Computed values

- (001) rock salt hafnium(IV) carbide surface, 7.0 Å thick: r2SCAN+SOC γ_surf 1.91 J/m^2 [experimental value: HfC (phase not stated): mean surface energy 2.13 J/m² (1723 K, multiphase equilibrium)]
- GeSi3 [P3m1], neutral Si-on-Ge antisite, 36-atom cell, Ge-rich: DFT (PBE) defect formation enthalpy ΔHf -0.14 eV